Simulation summary

transition-state theory on optB88-vdW//r2SCAN+rVV10 gives BCl3 adsorbed on amorphous SiO2 with 4.1 OH per 100 Å² of surface (1.45 nm² periodic slab model) (remark: not checked against measurements; one patch of a glass that a learned potential made; the slab has a lower form) a Arrhenius activation energy of molecular desorption (250 °C) of 0.72 eV, a log10 of the rate constant of molecular desorption in s⁻¹ (150 °C) of 8.7, a log10 of the rate constant of molecular desorption in s⁻¹ (250 °C) of 10.3, a log10 of the rate constant of molecular desorption in s⁻¹ (350 °C) of 11.4 and a log10 of the rate constant of molecular desorption in s⁻¹ (450 °C) of 12.2.